{"formula": "Tl2VF4", "sg": "I4/mmm", "xc": "DFT (r2SCAN)", "net magnetic moment [μB/atom]": 0.00}
{"formula": "FeCo", "sg": "Fd-3m", "experiment": "FeCo (Pm-3m): saturation moment per atom = 2.5 μB (0 K)", "xc": "DFT (r2SCAN)", "net magnetic moment [μB/atom]": 2.34}
{"formula": "Ba2CuGe2O7", "sg": "P-421m", "xc": "r²SCAN+U", "net magnetic moment [μB/atom]": 0.00}
{"formula": "PdIn4", "sg": "P4/nbm", "xc": "optB86b-vdW", "net magnetic moment [μB/atom]": 0.00}
{"formula": "Cu2FeGeS4", "sg": "Pmn21", "xc": "DFT (r2SCAN)", "net magnetic moment [μB/atom]": 0.00}
{"formula": "Sr2Sc2O5", "sg": "Cmce", "xc": "hybrid DFT (HSE06)", "net magnetic moment [μB/atom]": 0.00}
{"formula": "In2TeS2", "sg": "Cc", "xc": "r²SCAN+rVV10", "net magnetic moment [μB/atom]": 0.00}
{"formula": "LiBiSi2O6", "sg": "C2/c", "xc": "DFT (r2SCAN)", "net magnetic moment [μB/atom]": 0.00}
{"formula": "K2Fe2O(BO3)2", "sg": "P321", "xc": "r²SCAN+U", "net magnetic moment [μB/atom]": 0.00}
{"formula": "NaAs", "sg": "P212121", "xc": "DFT (r2SCAN)", "net magnetic moment [μB/atom]": 0.00}
{"formula": "Hf2TiC2", "sg": "C2/m", "xc": "DFT (r2SCAN)", "net magnetic moment [μB/atom]": 0.00}
{"formula": "ZnIn2Se4", "sg": "P-3m1", "xc": "HSE06+D3", "net magnetic moment [μB/atom]": 0.00}
{"formula": "ordered GeSe0.5S0.5", "sg": "P-1", "xc": "r²SCAN+rVV10", "net magnetic moment [μB/atom]": 0.00}
{"formula": "Ba3ZnO4", "sg": "R-3c", "xc": "r²SCAN+rVV10", "net magnetic moment [μB/atom]": 0.00}
{"formula": "Hg2Sn2Sb3P", "sg": "C2", "xc": "r²SCAN+rVV10", "net magnetic moment [μB/atom]": 0.00}
{"formula": "Sr2CoO4", "sg": "I4/mmm", "xc": "DFT (r2SCAN)", "net magnetic moment [μB/atom]": 0.31}